DFT results

## Au2ThGe2 (No. 139), 197Au Mössbauer spectrum
r²SCAN results
nuclear quadrupole splitting of Au: -1.37 mm/s
EFG tensor eigenvalue V_zz for Au: -12.9 ×10²¹ V/m²
Au quadrupolar asymmetry parameter η_Q: 0.00

## SnAuPt6 (No. 123)
r²SCAN results
EFG tensor eigenvalue V_zz for Au: 1.17 ×10²¹ V/m²
Au quadrupolar asymmetry parameter η_Q: 0.00
absolute value of eQV_zz/h at the gold nucleus: 15.5 MHz
highest Au NQR frequency: 7.77 MHz

## GaInIrSr (No. 160), 193Ir Mössbauer spectrum
r²SCAN results
nuclear quadrupole splitting of Ir: 3.43 mm/s
EFG tensor eigenvalue V_zz for Ir: 22.2 ×10²¹ V/m²
Ir quadrupolar asymmetry parameter η_Q: 0.00

## Sc2S3 (No. 70)
r2SCAN+SOC results
undoped electrical conductivity over relaxation time along the a axis at 600 K: 1.8e-05 ×10¹⁸ per Ω m s
conductivity-to-relaxation-time ratio (undoped, b direction, 600 K): 1.9e-05 ×10¹⁸ per Ω m s
intrinsic σ/τ along c at 600 K: 1.5e-05 ×10¹⁸ per Ω m s

## Ga2Ir4MgSc (No. 123), 193Ir Mössbauer spectrum
r²SCAN results
nuclear quadrupole splitting of Ir: -0.21 mm/s

## Ga2Mg2Se5 (No. 164)
HSE06+SOC results
σ/τ at zero doping and T = 600 K: 2.4e-05 ×10¹⁸ per Ω m s

## SnMn2Ti2 (No. 65)
r²SCAN results
stiffness constant D in the magnon dispersion E = Dq²: 1000 meV Å²
micromagnetic exchange constant: 19 pJ/m

## Fm-3m PbS(111) on R-3m YOF(0001)
r2SCAN+rVV10 with HSE06 band edges results
remark: this method missed its lab check
band offset CBM(PbS) − CBM(YOF): -2.84 eV